First-principles data

compound  system  functional  smallest distance between an carbon atom and any copper atom [Å]  carbon solute charge by Bader partitioning [e]  change in grain boundary normal expansion with respect to the clean boundary [Å]
C at the symmetric Σ11 (113)[1-10] tilt GB in face-centered cubic Cu  interstitial dopant, areal concentration 3.14×10¹⁸ m⁻²  r²SCAN  1.97  -1.02  0.08